Computed values

Pd3SeS5 (space group R3), +2% biaxial strain in the (0001) plane, other dimensions held | r2SCAN+D3(BJ) | average nearest-neighbour interatomic distance 2.424 angstrom | smallest first-neighbour distance of selenium 2.508 angstrom | largest Se–ligand distance in the first coordination shell 2.508 angstrom
Ca2SiSe4 (space group P21/m), on the lattice of Ca2SiS4 | DFT-HSE06 | average nearest-neighbour interatomic distance 2.411 angstrom | mean first-shell distance at the Se site 2.227 angstrom
Ca2ZrPdO6 (space group Fm-3m), on the lattice of Ba2ZrPdO6 | DFT-HSE06 | average nearest-neighbour interatomic distance 2.182 angstrom | mean distance d_avg of the 12 nearest atoms from the Ca site 2.883 angstrom
In2AgAu3Sn3 (space group P3m1), +4.5% shear strain between [11-20] and [0001] | DFT-r2SCAN | average nearest-neighbour interatomic distance 2.806 angstrom | smallest first-neighbour distance of indium 2.764 angstrom | largest In–ligand distance in the first coordination shell 2.922 angstrom
Y4O4IBr3 (space group I4mm), on the lattice of Np4O4IBr3 | rev-vdW-DF2 | average nearest-neighbour interatomic distance 2.579 angstrom | mean distance d_avg of the 4 nearest atoms from the Y site 2.247 angstrom
VAu4 (space group C2/m), +1.2% shear strain between [010] and [100] | DFT-r2SCAN | average nearest-neighbour interatomic distance 2.821 angstrom | smallest first-neighbour distance of gold 2.816 angstrom | largest Au–ligand distance in the first coordination shell 3.021 angstrom
YW4Cu3O12 (space group Im-3), on the lattice of YCr4Cu3O12 | DFT-r2SCAN | average nearest-neighbour interatomic distance 1.952 angstrom | mean distance d_avg of the 6 nearest atoms from the W site 1.919 angstrom
ZnAl2SnN4 (space group Pm), +2% biaxial strain in the (001) plane, other dimensions held | DFT-r2SCAN | average nearest-neighbour interatomic distance 1.941 angstrom | smallest first-neighbour distance of aluminum 1.893 angstrom | largest Al–ligand distance in the first coordination shell 2.035 angstrom
cubic K2TeBr6 (space group Fm-3m), -3% uniaxial strain along [001], other dimensions held | DFT-HSE06 | average nearest-neighbour interatomic distance 2.934 angstrom | smallest first-neighbour distance of bromine 2.684 angstrom | largest Br–ligand distance in the first coordination shell 2.694 angstrom
NbCr6Mo (space group P4/mmm), +2.25% shear strain between [100] and [001] | DFT-r2SCAN | average nearest-neighbour interatomic distance 2.509 angstrom | smallest first-neighbour distance of molybdenum 2.510 angstrom | largest Mo–ligand distance in the first coordination shell 2.549 angstrom
413 MAX phase Ti4AlN3, +1.8% shear strain between [1-100] and [11-20] | DFT-r2SCAN | average nearest-neighbour interatomic distance 2.171 angstrom | smallest first-neighbour distance of aluminum 2.823 angstrom | largest Al–ligand distance in the first coordination shell 3.004 angstrom
RbAuF4 (space group P4/mmm), on the lattice of CsAuF4 | DFT-r2SCAN | average nearest-neighbour interatomic distance 2.249 angstrom | mean distance d_avg of the 8 nearest atoms from the Rb site 3.269 angstrom
In6GaN7 (space group R3), +2.4% uniaxial strain along [1-100], other dimensions held | DFT-r2SCAN | average nearest-neighbour interatomic distance 2.103 angstrom | smallest first-neighbour distance of gallium 1.983 angstrom | largest Ga–ligand distance in the first coordination shell 2.003 angstrom
Ag5RhPt2 (space group P3m1), on the lattice of Fe5RhPt2 | DFT-r2SCAN | average nearest-neighbour interatomic distance 2.656 angstrom | mean distance d_avg of the 12 nearest atoms from the Ag site 2.670 angstrom
hexagonal La2O3 (space group P-3m1), +1.2% shear strain between [0001] and [1-100] | DFT-HSE06 | average nearest-neighbour interatomic distance 2.426 angstrom | smallest first-neighbour distance of lanthanum 2.355 angstrom | largest La–ligand distance in the first coordination shell 2.746 angstrom
Bi2GeN (space group P63/mmc), on the lattice of Sc2GeN | DFT-r2SCAN | average nearest-neighbour interatomic distance 2.447 angstrom | mean distance d_avg of the 3 nearest atoms from the Bi site 2.365 angstrom